{"compound": "Fm-3m Rh(111) on Cm B4C(010)", "method": "r2SCAN+rVV10 with HSE06 band edges", "remark": "this method failed a lab check: a barrier's change between two metals on one substrate", "Schottky barrier height for electrons [eV]": 2.27, "Schottky barrier height for holes [eV]": 1.52}
{"compound": "R3̄ CrGeTe₃(0001) on P4₂/mmc PtS(100)", "method": "r2SCAN+rVV10", "work of separation W_sep [J/m2]": 0.93, "minimum atom–atom distance between film and substrate [Å]": 2.34, "interface dipole barrier [eV]": -0.19}
{"compound": "F4̄3m AgI(110) on I4̄2d ZnSnSb₂(110)", "method": "r2SCAN+rVV10", "ideal work of separation [J/m2]": 0.69, "d_min across the interface [Å]": 2.64, "interface dipole potential step [eV]": 0.40}
{"compound": "P2₁/m Nb₂Se₃(101̄) on Pnma Bi₂S₃(100)", "method": "r2SCAN+rVV10", "remark": "this method failed a lab check: work of separation", "work of separation W_sep [J/m2]": 0.35}